DFT results

polar o-ZrO2 with 18.8% of the cations replaced by Sc and 4.69% of the O sites left vacant as compensation, stress-free, one quasi-random Zr26Sc6O61 cell, single domain, axis 1 the long one and 3 along the polarization as counted from fluorite
functional: DFT-r2SCAN
remark: not checked against measurements; a more distorted form of the stress-free polar phase is lower
stiffness matrix element C44: 46 GPa
stiffness matrix element C55: 53 GPa
stiffness matrix element C66: 78 GPa

polar orthorhombic (Pca21) Hf0.5Zr0.5O2, stress-free, one quasi-random Hf16Zr16O64 cell, single domain, axis 1 the long one and 3 along the polarization as counted from fluorite
functional: DFT-PBEsol
remark: not checked against measurements
stiffness matrix element C44: 87 GPa
stiffness matrix element C55: 89 GPa
stiffness matrix element C66: 128 GPa

polar o-HfO2 with 6.25% of the cations replaced by Ca and 3.12% of the O sites left vacant as compensation, stress-free, one quasi-random Hf30Ca2O62 cell, single domain, axis 1 the long one and 3 along the polarization as counted from fluorite
functional: r2SCAN+rVV10
remark: not checked against measurements
stiffness matrix element C44: 89 GPa
stiffness matrix element C55: 82 GPa
stiffness matrix element C66: 116 GPa

polar o-Hf0.5Zr0.5O2 with 18.8% of the cations replaced by Sb and 4.69% of the O sites left vacant as compensation, stress-free, one quasi-random Hf13Zr13Sb6O61 cell, single domain, axis 1 the long one and 3 along the polarization as counted from fluorite
functional: DFT (LDA)
remark: not checked against measurements
stiffness matrix element C44: 77 GPa
stiffness matrix element C55: 65 GPa
stiffness matrix element C66: 99 GPa

ZrO2 (Pca2₁) doped with Ge at 6.25% of the cation sublattice, (111) film at +2% biaxial strain, one quasi-random Zr30Ge2O64 cell, single domain, axis 1 the long one and 3 along the polarization as counted from fluorite
functional: DFT (LDA)
remark: not checked against measurements
stiffness matrix element C44: 73 GPa
stiffness matrix element C55: 38 GPa
stiffness matrix element C66: 86 GPa

polar o-HfO2 with 6.25% of the cations replaced by Gd and 1.56% of the O sites left vacant as compensation, (001) film at +3% biaxial strain, one quasi-random Hf30Gd2O63 cell, single domain, axis 1 the long one and 3 along the polarization as counted from fluorite
functional: r2SCAN+rVV10
remark: not checked against measurements
stiffness matrix element C44: 81 GPa
stiffness matrix element C55: 39 GPa
stiffness matrix element C66: 86 GPa

Hf0.5Zr0.5O2 (Pca2₁) doped with Ce at 6.25% of the cation sublattice, (111) film at +3% biaxial strain, one quasi-random Hf15Zr15Ce2O64 cell, single domain, axis 1 the long one and 3 along the polarization as counted from fluorite
functional: DFT (LDA)
remark: not checked against measurements
stiffness matrix element C44: 76 GPa
stiffness matrix element C55: 55 GPa
stiffness matrix element C66: 97 GPa

polar o-HfO2 with 6.25% of the cations replaced by Sc and 1.56% of the O sites left vacant as compensation, (111) film at 0% biaxial strain, one quasi-random Hf30Sc2O63 cell, single domain, axis 1 the long one and 3 along the polarization as counted from fluorite
functional: DFT-r2SCAN
remark: not checked against measurements
stiffness matrix element C44: 90 GPa
stiffness matrix element C55: 86 GPa
stiffness matrix element C66: 125 GPa

Pca2_1 Hf0.5Zr0.5O2:(Gd,Ga) with 3.12% Gd and 3.12% Ga on the cation sublattice and 1.56% charge-compensating V_O on the O sublattice, stress-free, one quasi-random Hf15Zr15GdGaO63 cell, single domain, axis 1 the long one and 3 along the polarization as counted from fluorite
functional: DFT-HSE06
remark: not checked against measurements
stiffness matrix element C44: 82 GPa
stiffness matrix element C55: 71 GPa
stiffness matrix element C66: 112 GPa

polar o-ZrO2 with 12.5% of the cations replaced by Y and 3.12% of the O sites left vacant as compensation, (111) film at +2% biaxial strain, one quasi-random Zr28Y4O62 cell, single domain, axis 1 the long one and 3 along the polarization as counted from fluorite
functional: DFT-r2SCAN
remark: not checked against measurements; the polar phase is strongly distorted; a more distorted form of the stress-free polar phase is lower
stiffness matrix element C44: 54 GPa
stiffness matrix element C55: 26 GPa
stiffness matrix element C66: 69 GPa

Sc,Ta-codoped polar orthorhombic Hf0.5Zr0.5O2 (Pca2₁) with 6.25% Sc and 6.25% Ta on the cation sites, stress-free, one quasi-random Hf14Zr14Sc2Ta2O64 cell, single domain, axis 1 the long one and 3 along the polarization as counted from fluorite
functional: DFT-PBEsol
remark: not checked against measurements
stiffness matrix element C44: 85 GPa
stiffness matrix element C55: 87 GPa
stiffness matrix element C66: 125 GPa

polar o-Hf0.5Zr0.5O2 with 6.25% of the cations replaced by Y and 1.56% of the O sites left vacant as compensation, (111) film at -3% biaxial strain, one quasi-random Hf15Zr15Y2O63 cell, single domain, axis 1 the long one and 3 along the polarization as counted from fluorite
functional: r2SCAN+rVV10
remark: not checked against measurements
stiffness matrix element C44: 85 GPa
stiffness matrix element C55: 84 GPa
stiffness matrix element C66: 124 GPa